Simulation summary

Compound, Space group, System, Method, Remark, Result
hexagonal Au2SnBi, P-6m2, -, DFT-PBEsol, -, N(E) within ~0.2 eV of EF 0.452 states/eV per atom; G_Hill 21.17 GPa; aggregate Young's modulus Y (VRH) 58.87 GPa; C11 108.6 GPa; C12 82.14 GPa; C13 68.26 GPa
tetragonal TaCo2Al5, I4/mmm, -, EAM (force field), doubtful: it relaxed to a cell whose proportions differ from the given one's by over 8%, cell volume per atom 15.1 Å³/atom
(0001)-oriented rhombohedral Mg2In3 surface, R-3m, 12.2 Å thin film, EV93, -, vacuum work function 3.54 eV
La2NiIn10, I4/mmm, "neutral In-on-La antisite, 26-atom cell", DFT (r2SCAN), doubtful, N(E) within ~0.4 eV of EF 0.322 states/eV per atom
trigonal Li2UBr6, P-31c, "freestanding sheet, layer number N = 1", HSE06+D3(BJ), not the ground state, net magnetic moment μ 0.22 μ_B/atom
Cu5Zn2Al, I4/mmm, -, PET-MAD-S 1.6 (machine-learned potential), -, C44 101.3 GPa; Voigt-Reuss-Hill Poisson ratio ν_VRH 0.302; longitudinal acoustic velocity (polycrystalline average) 4.915 km s⁻¹; polycrystalline transverse sound velocity 2.618 km s⁻¹; Debye temperature derived from elastic moduli 377.6 K
(0 0 1)-oriented CrB-type YSi surface, Cmcm, 17.1 Å thin film, hybrid DFT (HSE06), -, vacuum work function 3.11 eV
rhombohedral TiSn2S6, R-3, "freestanding sheet, layer number N = 1", MACE-MPA-0 (machine-learned potential), doubtful: it includes the strain energy of another functional's geometry, formation energy -0.59 eV atom⁻¹
orthorhombic GaAlSb2, C222, "neutral Ga(Al) center (site 2 of 2), calculated in a cell of 24 atoms", PBEsol+D3(BJ), -, calculated largest energy gap near the Fermi level 0.552 eV; calculated energy gap between occupied and unoccupied states 0.552 eV
tetragonal InGa4As5, I-4m2, -, DFT-PBEsol, -, calculated energy gap between occupied and unoccupied states 0.144 eV
Ge4SeTe3, Cm, "neutral Te vacancy (site 1 of 3), 32-atom cell, from the pure elements", DFT-PBEsol, doubtful, formation energy 2.19 eV
KIrS2, -, "(11-20) film, about 11 Å thick (on the ordered crystal's own axes), with Rb for the outermost K", DFT-PBEsol, -, ionization energy 3.04 eV
cubic HfZr3Co4Ni4Zn4, P-43m, -, DFT-PBEsol, -, cell volume per atom 13.4 Å³/atom
Be3Mn4Si3O12Se, P-43n, -, HISS, not the ground state, net magnetic moment μ 0.87 μ_B/atom
(1 1 0)-oriented tetragonal Ti4RuFe3 surface, P4/mmm, 4.2 Å thin film, r2SCAN+rVV10, -, vacuum work function 4.42 eV
tetragonal Hf2RuGe2, P4/mbm, "neutral Vac(Ru) center, 30-atom cell, μi = μi(pure element)", DFT-PBEsol, -, formation energy 2.21 eV
tetragonal Y2IrPdC, P4/mmm, "neutral Vac(Ir) center, calculated in a cell of 40 atoms", HISS, -, N(E) within ~0.4 eV of EF 0.301 states/eV per atom
trigonal ZnTiF6, P-31c, -, hybrid DFT (HSE06), -, calculated largest energy gap near the Fermi level 6.781 eV; calculated energy gap between occupied and unoccupied states 6.781 eV
(1 0 0)-oriented monoclinic PdAu6In2 surface, C2/m, 8.9 Å thin film, TM, doubtful: it includes the strain energy of another functional's geometry, surface energy 1.27 J/m²
bcc Cr, -, -, r2SCAN+rVV10, -, N(E) within ~0.2 eV of EF 0.599 states/eV per atom; average electron speed at the Fermi level 5.658 10⁵ m/s
orthorhombic BaPbTiSnO6, Pmmm, -, GAM, -, G_Hill 80.33 GPa; aggregate Young's modulus Y (VRH) 203.3 GPa; highest zone-center phonon frequency of the computed cell 684.9 cm-1; Voigt-Reuss-Hill Poisson ratio ν_VRH 0.265; longitudinal acoustic velocity (polycrystalline average) 5.865 km s⁻¹; polycrystalline transverse sound velocity 3.314 km s⁻¹
hexagonal Ca3SiO5, P6_3mc, "F(O) center (site 3 of 3), on 1 of 20 sublattice sites", hybrid DFT (HSE06), -, calculated largest energy gap near the Fermi level 2.648 eV; calculated energy gap between occupied and unoccupied states 1.351 eV; total magnetic moment per cell 1 μ_B; maximum spin magnetic moment on a single atom 0.063 μ_B
tetragonal Y2CoZn, P4/mmm, -, DFT-PBEsol, -, N(E) within ~0.4 eV of EF 0.751 states/eV per atom; spin polarization near EF -6.17 %; maximum spin magnetic moment on a single atom 0.684 μ_B
Rh3In2S2, R-3m, -, PET-OMat-S (machine-learned potential), -, cell volume per atom 18.1 Å³/atom